Computed values

When the beryllium iron silicide BeFe2Si (Fm-3m, #225) is calculated with PBEsol+SOC, the magnetization M is 0.27 μB per atom.